{"formula": "amorphous SiO2 with 4.1 OH per nm²", "case": "reaction O-H* + Ru(EtCp)2 → O-Ru(EtCp)* + EtCpH (Ru(EtCp)2 = bis(ethylcyclopentadienyl)ruthenium) at a full inhibitor layer of (dimethylamino)trimethylsilane (bound by SiMe3(NMe2) + H* → SiC3H9* + C2H7N; 2.8 per nm²), 1.45 nm² cell", "xc": "optB88-vdW//r2SCAN+rVV10", "remark": "not checked against measurements; one patch of a glass that a learned potential made; the slab has a lower form", "reaction energy (from the separated reactants to the adsorbed products) [eV]": 2.43, "reaction energy (from the separated reactants to the separated products) [eV]": 2.30}